DFT results

According to HSE06 on r²SCAN+rVV10 geometries, ZrO2, tetragonal, S.G. P42/nmc, cation sites 12.5% In and 12.5% Ta (no applied stress, one SQS realization with cell contents Zr24In4Ta4O64) (remark: not checked against measurements) has a computed band gap (counting any defect levels) of 5.41 eV.

At the r²SCAN-D4//PBE0-D3(BJ) level, the gas-phase reaction GaHMe2 → GaHMe + Me (remark: not checked against measurements) shows a bond dissociation enthalpy at 298 K of 293.4 kJ/mol.

According to one-shot HSE06 on r²SCAN+rVV10 orbitals and geometries, a freestanding (111)-oriented ZrO2 thin film 3 cation layers thick, cut from the ferroelectric orthorhombic Pca2_1 phase (Ps along c, 1×2 surface mesh, O²⁻ added to and removed from the positive and negative faces respectively, 1 each per 92 Å² cell) (remark: not checked against measurements; the k-mesh can miss a band edge) has an ionisation energy (polarization's positive face) of 7.69 eV, an ionisation energy (polarization's negative face) of 7.58 eV, an electron affinity (polarization's positive face) of 2.36 eV, an electron affinity (polarization's negative face) of 2.24 eV and a computed band gap (counting any surface states) of 5.33 eV.

At the HSE06 (partly with r²SCAN force constants) + T-matrix and Boltzmann transport level, a gallium-for-aluminum substitution in corundum (Al2O3) (N_defect = 1E+20 cm-3, zero defect charge) (remark: the same calculation in r2SCAN missed its lab check) shows a lattice thermal conductivity at 300 K (perpendicular to c) of 31.8 W/(m K) and a lattice thermal conductivity at 300 K (along c) of 32.7 W/(m K).

At the RPBE level, S diffusion along the Σ11 [1-10] symmetric tilt boundary with a (113) boundary plane in fcc Rh (remark: the same calculation in r2SCAN missed its lab check) shows a segregation energy from its most stable site in bulk Rh (negative if bound) of -0.63 eV.

According to HSE, interstitial-type O defect near the boundary of non-crystalline HfO2 on non-crystalline SiO2 (in amorphous SiO2, 0.7 Å from interface 2, coordinated by 1 Hf and 1 Si in charge state 0 and by 2 Hf and 1 Si in charge state -2) (remark: one site in one model; a metastable level; its depth differs with its charge; this method missed its lab check; includes rebonding) has a vertical level above valence band of amorphous HfO2 (charge -1 to -2) of 3.67 eV, a relaxation energy after the vertical transition (charge -1 to -2) of 2.03 eV and a mass-weighted displacement ΔQ between the charge states (-1/-2) of 7.2 amu^½ Å.

According to RPBE, a single Mo adatom on Co(0001) under 3% of biaxial compression (remark: the same calculation in r2SCAN+rVV10 missed its lab check on metal adatoms) has an adsorption energy from the free atom (negative if bound) of -3.305 eV.

According to HSE06 on r²SCAN+rVV10 geometries, Gd-Nb co-doped m-ZrO2 (P21/c), 12.5 cat% Gd and 12.5 cat% Nb (no applied stress, one SQS realization with cell contents Zr24Gd4Nb4O64) (remark: not checked against measurements; 4f levels left out) has a computed band gap (counting any defect levels) of 4.41 eV.

At the r²SCAN+rVV10//rev-vdW-DF2 level, the elementary step CH3N(CH3)CH2CHN(CH2)CH3* → CH3N(CH3)CH2CN(CH2)CH3* + H* at the Al/Co-terminated (110) surface of CoAl (remark: the same calculation in rev-vdW-DF2 missed its lab check; the slab's lower magnetic state isn't used) shows an activation barrier from the adsorbed reactant of 0.44 eV.

At the r²SCAN level, vacancy-mediated aluminum diffusion in N1 Nb2 (P-31m, trigonal) (substituting for Nb, as a complex with a vacant Nb site) shows a Bader charge of Al (in the lowest state) of 1.18 e, a magnetic moment of Al (in the lowest state) of 0.0 μB, a relaxation volume (in the lowest state) of -6.4 Å³ and a shortest Al-N distance (in the lowest state) of 2.16 Å.

At the LDA on r²SCAN+rVV10 geometries level, free-standing SnO2(100) (α-PbO2-type parent phase, Pbcn, No. 60, thickness of 6 cation layers) (indices defined for lattice constants 4.7, 5.7, 5.2 Å, nothing adsorbed) (remark: not checked against measurements) shows a surface energy (mean of both faces) of 1.94 J/m2, an energy relative to the bulk rutile (P42/mnm) phase of 642.0 meV per cation, an energy of the crystal that it was cut from relative to the bulk rutile (P42/mnm) phase of 36.8 meV per cation and a magnitude of the difference between its faces' vacuum levels of 0.00 eV.

At the HSE06 on r²SCAN geometries level, an In atom (neighbours O at 2.03, 2.07, 2.08 and 2.12 Å; nearest metal In at 3.25 Å; 2.13 Å from the defect) at an O vacancy (charge +1; the missing O was bonded to 3 In and 1 Ga; nearest metals In at 1.9 Å, In at 2.1 Å, Ga at 2.4 Å, In at 2.6 Å and In at 3.8 Å) in In-Ga-O in the amorphous phase (In:Ga at. ratio 1:1) (remark: a learned potential made the glass; this form is never the stable one in HSE06) shows a net s spin on the atom (in its PAW sphere) of 0.013 electrons, a net p spin on the atom (in its PAW sphere) of 0.013 electrons and a net d spin on the atom (in its PAW sphere) of 0.010 electrons.

At the r²SCAN+rVV10 level, the reaction Si3H8(g) → Si2H5* + SiH3* (dissociative adsorption) at two top atoms that surface each other across a trough (bare Si and bare Si) on otherwise H-saturated Si(110) (A = 1.25 nm² per surface cell) (remark: not checked against measurements) shows an adsorption energy before reaction (negative if bound) of -0.35 eV and a reaction energy (from the separated reactants to the product) of -2.51 eV.

According to r²SCAN, a Ga atom (bonded to 4 O; to 5 O without the defect; 3.85 Å from the defect) at interstitial H (charge -1; as H on metal; nearest metals Ga at 1.6 Å, Ga at 1.7 Å, Ga at 2.5 Å, Ga at 2.6 Å and Ga at 3.2 Å) in Ga2O3 with an amorphous structure (remark: such values missed their lab check; a learned potential made the glass; usually not the lowest form at this charge) has a quadrupole coupling C_Q of ⁷¹Ga of 15.2 MHz and a field-gradient asymmetry η of 0.69.

At the HSE level, Hf2 Pd1 Sb3 (P-4m2, tetragonal) (at the r2SCAN equilibrium geometry) shows a ballistic conductance per area (across the (001) plane) of 0.156 ×10¹⁵ S/m², a ballistic conductance per area (across the (100) plane) of 0.459 ×10¹⁵ S/m², a ballistic conductance per area (across the (110) plane) of 0.406 ×10¹⁵ S/m², a ballistic conductance per area (across the (101) plane) of 0.427 ×10¹⁵ S/m² and a ballistic conductance per area (across the (111) plane) of 0.391 ×10¹⁵ S/m².

According to LDA, Ca and Ti co-doped wurtzite AlN (16.7% and 16.7% of cation sites, respectively) (film orientation (0001), -3% biaxial strain, single quasi-random Al32Ca8Ti8N48 supercell, mono-domain) (remark: not checked against measurements) has an elastic constant C11 of 306 GPa, an elastic constant C12 of 157 GPa, an elastic constant C13 of 130 GPa, an elastic constant C33 of 297 GPa and an elastic constant C44 of 64 GPa.

According to B2GP-PLYP-D3(BJ)//ωB97X-D3(BJ), the process e⁻ + Mo(CO)2(NO) → Mo(CO)2⁻ + NO (DEA, gas phase) (remark: not checked against measurements; spin-contaminated) has a thermochemical threshold energy at 0 K of 1.23 eV.

According to r²SCAN+rVV10, Mg and Hf co-doped wurtzite AlN (16.7% and 16.7% of cation sites, respectively) ((0001) thin film under -3% biaxial strain, one quasirandom Al32Mg8Hf8N48 supercell) has a density of 4.949 g/cm³, an effective polar phonon frequency (perpendicular to c) of 634 cm-1 and an effective polar phonon frequency (along c) of 557 cm-1.

According to PBE0-D3(BJ), the gas-phase reaction TaH5 + H2O → TaH4(OH) + H2 (remark: not checked against measurements; the reactants first form a complex; the barrier from the reactants' complex may be much higher) has an activation enthalpy at 298 K (one step, from separated reactants) of -53.1 kJ/mol and an activation entropy at 298 K and 1 bar (one step, from separated reactants) of -145 J/(mol K).

At the r²SCAN+rVV10 level, the reaction Hf(NMe2)4 → Hf(NMe2)3* + NMe2* (Hf(NMe2)4 = tetrakis(dimethylamido)hafnium) at a full inhibitor layer of trimethoxy(propyl)silane (bound by Si(nPr)(OMe)3 → SiC5H13O2* + CH2O* + ½ H2; 2.0 per nm²) on clean Mo(110) (A = 1.54 nm² per cell) (remark: an unconfirmed saddle; the inhibitors move aside, over an unknown barrier) shows a reacting Hf-N distance at the transition state of 3.02 Å and a reacting N-Mo distance at the transition state of 2.28 Å.

At the r²SCAN+rVV10 level, a free-standing (0001) film of 5 cation layers cut from wurtzite (P63mc) GaN (bare) (remark: not checked against measurements; it may have no barrier to the lower form; only metastable) shows a mean bond length of N bound to 4 cations (at the polarization's positive face) of 1.96 Å and a mean Bader charge of N bound to 4 cations (at the polarization's positive face) of -1.59 e.

At the rev-vdW-DF2//r²SCAN+rVV10 level, the reaction Mg(CH3COO)2* + 2 H* (on O) → Mg vacancy holding 2 H + Mg(CH3COO)2(g) at a top Mg atom (originally bonded to 5 O) on pristine MgO(100) surface (surface area of 1.41 nm² per cell) (remark: not checked against measurements; a state may be metastable) shows a desorption energy of the etch product of 2.66 eV.

At the binary-encounter-Bethe (BEB) theory on Hartree-Fock orbitals with an ωB97M-V threshold level, gaseous NbH3 (name: niobium trihydride) (remark: not checked against measurements; Hartree-Fock's electronic state may differ from DFT's; a structure keeps a stray imaginary mode) shows a total electron-impact ionization cross section at 70 eV of 7.27 Å², a total electron-impact ionization cross section at 100 eV of 6.80 Å², a total electron-impact ionization cross section at 200 eV of 5.16 Å², a total electron-impact ionization cross section at 500 eV of 2.94 Å² and a total electron-impact ionization cross section at 1000 eV of 1.76 Å².

According to optB88-vdW//r²SCAN+rVV10, the reaction SiMe2(tBu)(NMe2) → C8H20NSi* + H* (by C-H scission; SiMe2(tBu)(NMe2) = (tert-butyl)(dimethylamino)dimethylsilane) on clean Ru(0001) (A = 1.01 nm² per cell) (remark: not checked against measurements) has a reaction energy (from the separated reactants to the adsorbed products, with the surface annealed) of -1.65 eV.

According to ωB97M-V/C-PCM//B3LYP-D4, the reaction with liquid water that breaks the Sn–N bond in a Sn(OH)3-NHSn(OH)3 cluster representing the oxidized surface of tin nitride (extra explicit H2O: 3, medium: pure water, reaction: hydrolysis) (remark: this method missed its lab check; the metal has fewer neighbors than in many solids, so may react far more easily than its film; the metal may hold too few waters; ωB97M-V's barriers on metals are below measured ones; forms with a further bridge, which can be much lower, were left out) has a Gibbs energy barrier at 25 °C (largest rise from the reactants or any minimum reached first) of 52.6 kJ/mol and a log10 of the Eyring rate per bond in s⁻¹ (25 °C, in pure water) of 3.6.

According to r²SCAN, a Ga atom (bonded to 4 O; 2.91 Å from the defect) at interstitial H (charge -1; as H on metal; nearest metals Zn at 1.7 Å, In at 1.8 Å, Ga at 2.9 Å, Zn at 3.0 Å and In at 3.2 Å) in InGaZnO4 with an amorphous structure (remark: such values missed their lab check; a learned potential made the glass; usually not the lowest form at this charge; includes a lasting rearrangement of the glass; the sign means little, as η is near 1) has a quadrupole coupling C_Q of ⁷¹Ga of -7.3 MHz and a field-gradient asymmetry η of 0.97.

According to HSE, the nitrogen-on-oxygen substitutional defect in amorphous indium-gallium-zinc oxide (In:Ga:Zn molar ratio of 1:1:4) (O site originally coordinated by Ga (1.84 Å), two Zn (1.99 and 2.25 Å) and In (2.18 Å)) (remark: a learned potential made the glass; not checked against measurements, and a related check on crystals missed; one site in one model) has a reaction energy of filling the O vacancy (negative if favourable) (from ½N2, charge 0 when empty and -1 when filled, Fermi level at the conduction band minimum) of -0.15 eV and a reaction energy of filling the O vacancy (negative if favourable) (from ½N2, charge +2 when empty and -1 when filled, Fermi level at the conduction band minimum) of -0.57 eV.

At the RPBE level, a single tungsten adatom on tungsten (110) with nickel on a quarter of the top-layer lattice sites (remark: the same calculation in r2SCAN+rVV10 missed its lab check on metal adatoms; the added element's arrangement is assumed) shows an adsorption energy from the free atom (negative if bound) of -6.565 eV.

At the ωB97M-V//ωB97X-D3(BJ) level, the gas-phase dissociation Cu(acac)(NCMe)⁻ → Cu(NCMe)⁻ (as loosely held pieces) + acac (NCMe: acetonitrile, acac: acetylacetonato) (remark: not checked against measurements; the ion is at best metastable; a dipole-bound anion wouldn't show in this basis) shows a dissociation energy at 0 K of 2.90 eV.

According to GGA-PBEsol, gadolinium-doped ZrO2 in the polar Pca2_1 phase, Gd on 12.5% of cation sites with compensating V_O on 3.12% of O sites ((111) thin film under 0% biaxial strain, one quasirandom Zr28Gd4O62 supercell) (remark: not checked against measurements; a more distorted form of the stress-free polar phase is lower) has a mean static permittivity (at fixed strain) of 27.9, a static permittivity normal to the film (at fixed strain) of 26.4, a mean optical permittivity of 5.31, a static permittivity along the long axis a (at fixed strain) of 22.1, a static permittivity along b (at fixed strain) of 28.2 and a static permittivity along the polar axis c (at fixed strain) of 33.4.

According to r²SCAN+rVV10, HfO2:Mg (3.12 cat%) in the monoclinic P21/c phase with compensating V_O on 1.56% of sites (lattice-matched to the polar phase's (111) plane under 0% biaxial strain, own minimum-energy orientation, cation disorder from a single Hf31MgO63 SQS) (remark: the monoclinic phase is strongly distorted) has a density of 9.782 g/cm³ and an effective polar phonon frequency of 267 cm-1.

According to r²SCAN, an extra Li atom in porous organosilicate glass (SiCOH) with two methyl groups to three Si (charge 0, mean over cells' lowest sites) (remark: this method missed its lab check; the glass is a bond-switching model) has a distance from Li to its nearest atom of 2.05 Å.